Computed values

Q: What does r²SCAN give for an O vacancy near the interface of amorphous HfO2 on amorphous SiO2 (5.5 Å into the amorphous HfO2 from interface 1, at a site bonded to 3 Hf) (remark: one site in one model; the same calculation in HSE06 missed its lab check)?
A: The +1/0 CTL referenced to the VBM of amorphous HfO2 is 3.61 eV.

Q: What does HSE give for interstitial H atom in the vicinity of the a-HfO2/a-Al2O3 interface (0.3 Å from interface 2 in a-Al2O3, bonded to 1 O for q = +1 and to 2 Hf for q = -1) (remark: one site in one model; not converged with the cell's size; its depth differs with its charge; this method missed its lab check)?
A: The +1/-1 CTL referenced to the VBM of amorphous HfO2 is 3.26 eV, the (+1/-1) charge transition level below the CBM of amorphous HfO2 is 2.29 eV, the +1/-1 CTL referenced to the VBM of amorphous Al2O3 is 3.03 eV and the (+1/-1) charge transition level below the CBM of amorphous Al2O3 is 2.41 eV.